Computed values

- dehydrated amorphous SiO2 with strained, exposed Si sites and 1.4 free OH/nm², O atom (bonded to H and C; accepting an H bond from O, donating an H bond to O) of intact adsorbed acetylacetone (enol), coverage 0.69 per nm²: PBEsol ΔSCF on r2SCAN+rVV10 geometries (remark: not checked against measurements; one small patch, and a learned potential made the glass; the surface is metastable, as it has a lower form; at best metastable, as a reacted form is lower) core-level O 1s binding-energy shift (relative to O bonded to H and C in gaseous Hacac) 0.83 eV
- InGaZnO4 (IGZO) (space group P2/m, #10), oxygen self-interstitial adjacent to zinc-site magnesium (O_{i}–Mg_{Zn}), Ga and Zn ordered in rows, charge -2, atom: O with 1 Ga at 1.87 Å, 2 Zn at 1.96 to 2.16 Å, 1 Mg at 2.14 Å and 1 O at 2.39 Å, part of the defect: HSE06 ΔSCF on r2SCAN geometries (remark: such values missed their lab check) core-level O 1s binding-energy shift (relative to the mean over O's sites in the perfect crystal) -2.22 eV